Within PET-OMat-S (machine-learned potential), Sr3CaAu2Zn6 (space group Pm, No. 6) (remark: doubtful: the cell and its end members may not have kept one structure) is found to have an energy relative to the composition-weighted average of Ca2AuZn3 and Sr2AuZn3 in their Cm forms of 6.437 meV/atom.